compound; symmetry; case; functional; result
orthorhombic ordered CdSi0.5Ge0.5N2; #17; (2,2) superlattice; DFT-r2SCAN; computed band gap 1.69 eV
monoclinic Pt2Cu3Au3; #13; (2,2) superlattice; OFR2; density of states within about 0.4 eV of the Fermi level 0.399 states/eV per atom
tetragonal ordered TlAgSe0.5S0.5; #99; (1,1) superlattice; WC; computed band gap 0.35 eV
hexagonal NbMo2Co3; #187; -; SOGGA11; net magnetic moment 0.22 μB/atom